Calculated properties

## TiN(111) with θ(O) = 1 at the next N sites and θ(H) = 1/3 on top of the O, Mo(C6H6)2 adsorbed, slab cell with a surface area of 0.93 nm²
r2SCAN+rVV10 results
shortest distance from the molecule's Mo to the surface's H: 2.94 Å
net Bader charge of the adsorbed molecule: 0.17 e

## dimerized Ge(100)-(2×1) surface saturated with one H atom per dimer atom, MoOCl4 adsorbed, slab cell with a surface area of 1.28 nm²
r2SCAN+rVV10 results
remark: an electron probably moves on adsorption
shortest distance from the molecule's Mo to the surface's H: 2.35 Å
elongation of the molecule's most stretched Mo-Cl bond on adsorption: 4 %